According to r²SCAN+rVV10, HfCl4 adsorbed on a full inhibitor layer of benzoic acid (bound by PhCOOH + OH* → C7H5O2* + H2O; 5.0 per nm²), less one molecule per cell, on amorphous HfO2 with 6.7×10¹⁴ OH/cm² (A = 1.19 nm² per cell) (remark: one patch of a glass that a learned potential made) has a closest Hf···C contact, Hf of the molecule to C of an inhibitor of 3.64 angstrom, a vertical position of the precursor's Hf atom relative to the topmost non-hydrogen atom of the unperturbed layer, positive above of -1.2 angstrom and a net Bader charge of the adsorbed molecule of -0.02 e.